Crystal & Symmetry & System & Theory & Result & observed \\
\hline
W₂LuRbO₈ & P3̄m1, trigonal & - & DFT-r2SCAN & density 5.33 g cm⁻³; energy relative to the most stable decomposition products 43 meV atom⁻¹; cohesive energy per atom 6.33 eV/atom & - \\
SnZn₂GeP₄ & I4̄, tetragonal & - & DFT-r2SCAN & density 4.36 g cm⁻³; energy relative to the most stable decomposition products 7 meV atom⁻¹; cohesive energy per atom 3.22 eV/atom & - \\
In₃₁CuTe₁₆S₃₂ & Cm, monoclinic & no spin & r²SCAN+rVV10 & density 4.52 g cm⁻³; cohesive energy per atom 3.39 eV/atom & - \\
NiErP & P6₃/mmc, hexagonal & - & DFT-r2SCAN & density 8.72 g cm⁻³; energy relative to the most stable decomposition products -49 meV atom⁻¹; DOS at the Fermi level 0.42 per eV per atom & - \\
Sc₃₅CaSb₁₈P₁₈ & P3m1, trigonal & - & DFT-r2SCAN & density 4.54 g cm⁻³; energy relative to the most stable decomposition products 33 meV atom⁻¹; cohesive energy per atom 4.84 eV/atom; DOS at the Fermi level 0.26 per eV per atom & - \\
ThTb₃N₄ & Cmmm, orthorhombic & - & DFT-r2SCAN & density 10.20 g cm⁻³; energy relative to the most stable decomposition products 9 meV atom⁻¹; DOS at the Fermi level 0.17 per eV per atom & - \\
Ag2TeO3 & P21/c & - & DFT-r2SCAN & density 7.09 g cm⁻³; energy relative to the most stable decomposition products 32 meV atom⁻¹; cohesive energy per atom 3.39 eV/atom & - \\
Ga₃PtCa₄ & Pmm2, orthorhombic & - & DFT-r2SCAN & density 4.62 g cm⁻³; energy relative to the most stable decomposition products 27 meV atom⁻¹; cohesive energy per atom 3.48 eV/atom; DOS at the Fermi level 0.56 per eV per atom & - \\
Li2IrO3 & P-1 & - & DFT-r2SCAN & density 7.88 g cm⁻³; energy relative to the most stable decomposition products 9 meV atom⁻¹ & - \\
GaIn₃Bi₂S₉ & P2₁/m, monoclinic & no spin & r²SCAN+rVV10 & density 5.30 g cm⁻³; cohesive energy per atom 3.59 eV/atom & - \\
Na2Pb3Br8 & C2/m & - & r²SCAN+rVV10 & density 4.97 g cm⁻³; energy relative to the most stable decomposition products 49 meV atom⁻¹; cohesive energy per atom 3.04 eV/atom & - \\
WLiO₃ & R3c, rhombohedral & - & DFT-r2SCAN & density 7.63 g cm⁻³; energy relative to the most stable decomposition products 40 meV atom⁻¹; cohesive energy per atom 5.88 eV/atom; DOS at the Fermi level 0.27 per eV per atom & - \\
BaPuO3 & Pnma & - & DFT-r2SCAN & density 8.47 g cm⁻³; energy relative to the most stable decomposition products -25 meV atom⁻¹; cohesive energy per atom 6.10 eV/atom & BaPuO3 (cubic, Pm-3m): density 8.52 g/cm³ \\
Cr2SnTeO8 & Cmmm & - & r²SCAN+U & density 6.09 g cm⁻³; energy relative to the most stable decomposition products 44 meV atom⁻¹ & - \\
Ti₂Ni₃Li₅O₁₀ & P1̄, triclinic & - & r²SCAN+U & density 4.40 g cm⁻³; energy relative to the most stable decomposition products 18 meV atom⁻¹ & - \\
Nb2AlC MAX phase & P63/mmc & - & r²SCAN+rVV10 & density 6.45 g cm⁻³; energy relative to the most stable decomposition products 3 meV atom⁻¹; cohesive energy per atom 6.85 eV/atom; DOS at the Fermi level 0.38 per eV per atom & density 6.34 g/cm³ (polycrystal) \\
Y₂C electride & R3̄m, rhombohedral & no spin & DFT-r2SCAN & density 4.54 g cm⁻³; cohesive energy per atom 5.70 eV/atom; DOS at the Fermi level 0.901 per eV per atom & - \\
Pt₂Mn & I4₁/amd, tetragonal & - & DFT-r2SCAN & density 16.51 g cm⁻³; energy relative to the most stable decomposition products 1 meV atom⁻¹; cohesive energy per atom 5.46 eV/atom; DOS at the Fermi level 0.35 per eV per atom & - \\
Cd₇GeSi₈As₄P₁₂ & P1, triclinic & no spin & r²SCANh & density 4.19 g cm⁻³ & - \\
ZrDy₃N₄ & Cmmm, orthorhombic & - & r²SCAN+rVV10 & density 9.64 g cm⁻³; energy relative to the most stable decomposition products 4 meV atom⁻¹; DOS at the Fermi level 0.14 per eV per atom & - \\
GeSe₂ & Fdd2, orthorhombic & - & DFT-r2SCAN & density 4.17 g cm⁻³; energy relative to the most stable decomposition products -26 meV atom⁻¹; cohesive energy per atom 3.29 eV/atom & GeSe2 (amorphous): density 4.16 g/cm³ (293 K); GeSe2 (phase not stated): cohesive energy 3.14 eV per atom (heats of formation) \\
Nb₇NiLi₂₄O₂₈ & P1, triclinic & - & DFT-r2SCAN & density 3.75 g cm⁻³; energy relative to the most stable decomposition products 104 meV atom⁻¹; cohesive energy per atom 5.18 eV/atom & - \\
Ba3V2O7 & I4/mmm & - & r²SCAN+rVV10 & density 6.36 g cm⁻³; energy relative to the most stable decomposition products 31 meV atom⁻¹; cohesive energy per atom 6.08 eV/atom & - \\
Nb₂ZrZnO₈ & P2, monoclinic & - & DFT-r2SCAN & density 5.58 g cm⁻³; energy relative to the most stable decomposition products 17 meV atom⁻¹; cohesive energy per atom 6.45 eV/atom & - \\
Ga₆Fe₆Zr & Immm, orthorhombic & - & DFT-r2SCAN & density 7.75 g cm⁻³; energy relative to the most stable decomposition products -27 meV atom⁻¹; cohesive energy per atom 4.17 eV/atom; DOS at the Fermi level 0.37 per eV per atom & - \\
CuCe₂Ge & Pmn2₁, orthorhombic & - & DFT-r2SCAN & density 6.95 g cm⁻³; energy relative to the most stable decomposition products 47 meV atom⁻¹; cohesive energy per atom 4.45 eV/atom; DOS at the Fermi level 0.86 per eV per atom & - \\
AgCuCdSnTe4 & I-4 & - & r²SCAN+rVV10 & density 6.03 g cm⁻³; energy relative to the most stable decomposition products 18 meV atom⁻¹; cohesive energy per atom 3.00 eV/atom & - \\
Li3Ca2 & R-3m & - & DFT-r2SCAN & density 1.11 g cm⁻³; energy relative to the most stable decomposition products 25 meV atom⁻¹; cohesive energy per atom 1.78 eV/atom; DOS at the Fermi level 0.81 per eV per atom & - \\
AgLaBaTe₃ & Pnma, orthorhombic & - & r²SCAN+rVV10 & density 6.21 g cm⁻³; energy relative to the most stable decomposition products -35 meV atom⁻¹; cohesive energy per atom 4.42 eV/atom & - \\
Bi₃AsSe₃ & R3m, rhombohedral & - & DFT-r2SCAN & density 7.49 g cm⁻³; energy relative to the most stable decomposition products 21 meV atom⁻¹; cohesive energy per atom 2.76 eV/atom & - \\
Fe₁₃Re₃ & Amm2, orthorhombic & - & DFT-r2SCAN & density 10.91 g cm⁻³; energy relative to the most stable decomposition products 50 meV atom⁻¹; cohesive energy per atom 5.15 eV/atom; DOS at the Fermi level 0.50 per eV per atom & - \\
Hf₃ThN₅ & Cmcm, orthorhombic & - & DFT-r2SCAN & density 11.97 g cm⁻³; energy relative to the most stable decomposition products -32 meV atom⁻¹; cohesive energy per atom 7.39 eV/atom; DOS at the Fermi level 0.14 per eV per atom & - \\